{"formula": "TlNi2Se2", "sg": "I4/mmm", "xc": "r2SCAN meta-GGA", "number of 6s electrons per thallium atom in filled states": 1.8, "mean energy of the filled thallium 6s states measured from the Fermi level [eV]": -5.61, "number of 6p electrons per thallium atom in filled states": 1.0, "number of 3d electrons per nickel atom in filled states": 8.8, "mean energy of the filled nickel 3d states measured from the Fermi level [eV]": -2.17, "number of 4p electrons per selenium atom in filled states": 4.6}
{"formula": "monoclinic Rb2KNpS4", "sg": "P2/m", "xc": "r2SCAN+rVV10", "magnitude of the spin contribution to the neptunium magnetic moment in the presence of SOC [μB]": 2.20, "magnitude of the spin contribution to the sulfur magnetic moment in the presence of SOC [μB]": 0.10}
{"formula": "Cs2NpBr2Cl4", "sg": "I4/mmm", "xc": "r2SCAN+U", "formation enthalpy [eV/atom]": -2.17}
{"formula": "monoclinic sulfurous dichloride (SOCl2)", "sg": "P21/c", "xc": "r2SCAN+rVV10", "ΔE(VB1–VB2) [eV]": 0.00}
{"formula": "CuNi2Ge4O12", "sg": "P-1", "xc": "r2SCAN+U", "electron density-of-states effective mass [m0]": 10, "conduction band effective density of states Nc at 300 K [cm^-3]": 8.3e+20, "energy separation to the next conduction band of the same spin [eV]": 0.05, "hole mass [m0]": 17, "hole DOS effective mass [m0]": 18, "valence band effective density of states Nv at 300 K [cm^-3]": 1.9e+21}
{"formula": "Rh6PtZn", "sg": "C2/m", "xc": "r2SCAN meta-GGA", "ρλ along the worst axis [×10⁻¹⁶ Ω m²]": 13.4}
{"formula": "orthorhombic Ti6Ir5Cu", "sg": "Cmmm", "xc": "r2SCAN meta-GGA", "main component Vzz of the EFG tensor at Cu [×10²¹ V/m²]": 3.63, "asymmetry parameter of the electric field gradient at Cu": 0.10, "magnitude of CQ(Cu) [MHz]": 19.3, "highest NQR transition frequency for Cu [MHz]": 9.66}
{"formula": "tetragonal LaNiAuSn2", "sg": "P4/nmm", "xc": "r2SCAN meta-GGA", "magnitude of CQ(Ni) [MHz]": 5.11, "highest NQR transition frequency for Ni [MHz]": 2.55}
{"formula": "triclinic barium metasilicate (BaSiO3)", "sg": "P-1", "xc": "r2SCAN meta-GGA", "B0 [GPa]": 66}
{"formula": "hexagonal NdCdGa", "sg": "P-62m", "xc": "r2SCAN meta-GGA", "number of 4p electrons per gallium atom in filled states": 2.8, "mean energy of the filled gallium 4p states measured from the Fermi level [eV]": -1.93}
{"formula": "TiCoNiRh", "sg": "Pmmm", "xc": "r2SCAN meta-GGA", "g(EF) [per eV per atom]": 0.50}
{"formula": "tetragonal TiRh4Zn2Al", "sg": "P4/mmm", "xc": "r2SCAN meta-GGA", "B0 [GPa]": 210}
{"formula": "triclinic RbAg2TiCl8", "sg": "P-1", "xc": "r2SCAN+rVV10", "formation enthalpy [eV/atom]": -1.42}
{"formula": "monoclinic C6H6NNaO3S", "sg": "P21/c", "xc": "r2SCAN+rVV10", "effective mass of electrons in the layer plane [m0]": 2.7, "electron density-of-states effective mass [m0]": 4.2, "conduction band effective density of states Nc at 300 K [cm^-3]": 2.2e+20, "energy of the next conduction band above the lowest one [eV]": 0.18, "hole mass [m0]": 6.3, "in-plane effective mass of holes [m0]": 4.3}
{"formula": "triclinic CsRe3O6F10", "sg": "P-1", "xc": "r2SCAN meta-GGA", "number of 5p electrons per cesium atom in filled states": 6.0, "occupied Cs 5p band center relative to the valence band maximum [eV]": -4.10, "number of 5d electrons per rhenium atom in filled states": 3.7, "occupied Re 5d band center relative to the valence band maximum [eV]": -4.57, "number of 2p electrons per oxygen atom in filled states": 4.4, "occupied O 2p band center relative to the valence band maximum [eV]": -1.90}
{"formula": "monoclinic CH8CuN2O5P2", "sg": "C2/c", "xc": "r2SCAN+rVV10", "C11 [GPa]": 21.5, "C12 [GPa]": 11.7, "C13 [GPa]": 13.3, "C22 [GPa]": 68.3, "C23 [GPa]": 20.5, "C33 [GPa]": 62.7}
{"formula": "orthorhombic MgCoAs", "sg": "Pnma", "xc": "r2SCAN meta-GGA", "Fermi-level DOS projected onto Co 3d orbitals (per eV per Co atom)": 0.91, "Fermi-level DOS projected onto As 4s orbitals (per eV per As atom)": 0.025, "Fermi-level DOS projected onto As 4p orbitals (per eV per As atom)": 0.29}
{"formula": "YZn2Sn2", "sg": "Cmcm", "xc": "r2SCAN meta-GGA", "main component Vzz of the EFG tensor at Y [×10²¹ V/m²]": 0.64, "asymmetry parameter of the electric field gradient at Y": 0.16}
{"formula": "monoclinic TlMo3O8", "sg": "C2/m", "xc": "r2SCAN+U shifted to the HSE06 gap", "calculated excess of the optical onset over the energy gap [eV]": 0.22, "direct absorption onset at α = 10 μm⁻¹ [eV]": 2.69, "α_dir(589 nm) [per μm]": 0.00, "theoretical maximum power conversion efficiency of a 0.5 μm thick solar cell from direct absorption [%]": 11.3}
{"formula": "tetragonal SmBi2O4Br", "sg": "P4/mmm", "xc": "r2SCAN meta-GGA", "electron effective mass in the ab plane [m0]": 0.22, "electron effective mass along the c axis [m0]": 0.52}
{"formula": "tetragonal MgPd9Sn2", "sg": "P4/mmm", "xc": "r2SCAN meta-GGA", "intensity reflection coefficient at 450 nm [%]": 63, "intensity reflection coefficient at 550 nm [%]": 65, "intensity reflection coefficient at 633 nm [%]": 65, "intensity reflection coefficient at 650 nm [%]": 65}
{"formula": "orthorhombic Ti3GeC", "sg": "Cmcm", "xc": "r2SCAN meta-GGA", "remark": "metallic, and in good metals electrons carry most of the heat", "electronic contribution to the thermal conductivity (WF law, PBEsol, 300 K) [W/m-K]": 28, "Pugh ratio (K/G)": 1.58, "P-wave velocity VP [km/s]": 7.50, "S-wave velocity VS [km/s]": 4.39, "Debye-averaged speed of sound [km/s]": 4.87, "θD [K]": 604, "minimum lattice thermal conductivity κ_min [W/m-K]": 1.6}
{"formula": "monoclinic ScCuSi3", "sg": "P2/m", "xc": "r2SCAN meta-GGA", "formation enthalpy [eV/atom]": -0.34}
{"formula": "KTlSiTe2S", "sg": "C2/m", "xc": "r2SCAN+rVV10", "energy above the convex hull [meV per atom]": 10, "E_coh [eV/atom]": 3.39, "density [g/cm^3]": 4.76, "formation energy with SOC [eV/atom]": -0.675}